r2SCAN meta-GGA gives TlAlS2O8 (space group P-3m1, #164) an energy separation ΔE to the next valence band of 0.00 eV. r2SCAN meta-GGA gives La2WO10Te2 (space group C2/c, #15) an energy separation ΔE to the next valence band of 0.00 eV.